First-principles data

According to r²SCAN, δ-Al<sub>3</sub>Ni<sub>2</sub> (external pressure of 4 GPa) has a volume of 13.2 Å³ per atom.